We ran PBEsol ΔSCF on r²SCAN+rVV10 geometries on a surface Hf atom (bonded to 6 O, and to O of the adsorbate; 1.2 Å below the adsorbate-free surface's top heavy atom) beside intact adsorbed CoCp(CO)2 on bare monoclinic HfO2(001) (coverage 0.95 per nm²) (remark: its lab check passed, but had no case like this; the surface is metastable, as it has a lower form; its calibration, in a metal, may not carry over; a bond of the surface opens; less sure, as electrons probably drifted into a level that the hole pulls down; less sure for a transition metal in a compound) and found that its binding energy Eb of the hafnium 4f7/2 level with respect to the vacuum level of the surface without adsorbates (calibrated to one measured line) is 21.66 eV.